## KMgScN2 (P-4m2, #115)
r2SCAN results
minimum optical phonon frequency ω_min at the Γ point (imaginary modes negative): 55.89 1/cm

## GaAlNP (P3m1), -0.8% biaxial strain in the (0001) plane
PBE results
minimum optical phonon frequency ω_min at the Γ point (imaginary modes negative): 75.05 1/cm

## ZnAl2 (P-3m1), -2% biaxial strain in the (0001) plane
PBE results
remark: doubtful: the k-mesh, or the interpolation on it, may be too coarse
minimum optical phonon frequency ω_min at the Γ point (imaginary modes negative): 87.33 1/cm

## Ba2ZrNbO6 (P4/mmm, #123)
SevenNet-0 (machine-learned potential) results
minimum optical phonon frequency ω_min at the Γ point (imaginary modes negative): 69.99 1/cm

## hcp Mg (P63/mmc, #194)
PBE results
minimum optical phonon frequency ω_min at the Γ point (imaginary modes negative): 157.7 1/cm

## Cu4NBr (P-43m, #215)
PBEsol results
minimum optical phonon frequency ω_min at the Γ point (imaginary modes negative): -35.81 1/cm

## HgAl2S4 (Fd-3m, #227)
LDA results
minimum optical phonon frequency ω_min at the Γ point (imaginary modes negative): 67.45 1/cm

## C (Fmmm, #69), ε = +2% along [100], all other strain components zero
GFN1-xTB (tight binding) results
minimum optical phonon frequency ω_min at the Γ point (imaginary modes negative): 774.2 1/cm

## NiBr2 (P42/mnm, #136)
rev-vdW-DF2 results
remark: doubtful
minimum optical phonon frequency ω_min at the Γ point (imaginary modes negative): 37.03 1/cm

## Hf2ZrTi2N5 (Imm2)
PET-OMAD-S (machine-learned potential) results
minimum optical phonon frequency ω_min at the Γ point (imaginary modes negative): 124.2 1/cm

## Gd2O3 (P-3m1, #164), with the lattice vectors of La2O3
r2SCAN results
minimum optical phonon frequency ω_min at the Γ point (imaginary modes negative): 35.93 1/cm

## Sr2ZrSnO6 (I4/m, #87)
PBEsol results
minimum optical phonon frequency ω_min at the Γ point (imaginary modes negative): -77.32 1/cm

## LiCaSn (P-6m2, #187)
WC results
minimum optical phonon frequency ω_min at the Γ point (imaginary modes negative): 65.86 1/cm

## HfTi3Si2Ge2 (Pm)
PET-OMAD-S (machine-learned potential) results
minimum optical phonon frequency ω_min at the Γ point (imaginary modes negative): 112.9 1/cm

## Cd2AsCl (P3m1, #156), at p = 6 GPa
PBE+D3(BJ) results
minimum optical phonon frequency ω_min at the Γ point (imaginary modes negative): -25.37 1/cm

## NaTlGeF6 (F-43m, #216)
PET-MAD-S 1.6 (machine-learned potential) results
minimum optical phonon frequency ω_min at the Γ point (imaginary modes negative): 73.90 1/cm